PbSbS2Br(100) surface (C2/m), 20.5 Å thick layer
functional: MACE-MPA-0+D3(BJ) (machine-learned potential)
E_surf: 0.39 J/m^2

Y2Ni2BiSb(11-20) surface (R3m), 4.5 Å thick layer
functional: BLYP
remark: doubtful: it includes the strain energy of another functional's geometry
E_surf: 0.89 J/m^2